Simulation summary

At the PET-OMat-S (machine-learned potential) level, MnIr$_{2}$Ni$_{6}$ (P$\bar{1}$) (remark: not the ground state) shows a Voigt–Reuss–Hill shear modulus of 94.56 GPa, a VRH-averaged elastic modulus E of 232.6 GPa, a Hill-averaged Poisson ratio of 0.230, a polycrystalline longitudinal sound velocity of 4.677 km/s, a polycrystalline shear wave velocity of 2.769 km/s and a Debye temperature from elastic constants of 400.6 K.
At the DFT-LDA level, a (001) slab of ScAs (about 14 Å thick, with Lu for the outermost Sc) shows an E$_{vac}$ − E$_{F}$ of 4.38 eV.
At the HSE level, the (100) surface of YFe2BSi (I4mm) (3.7 Å film) (remark: doubtful: it includes the strain energy of another functional's geometry) shows a surface formation energy of 1.79 J m⁻².
At the SCAN level, LiLa$_{2}$CuO$_{2}$S$_{2}$ (P$\bar{4}$m2) shows a theoretical widest gap in the density of states around E$_{F}$ of 2.452 eV and a theoretical E$_{LUMO}$ − E$_{HOMO}$ of 2.452 eV.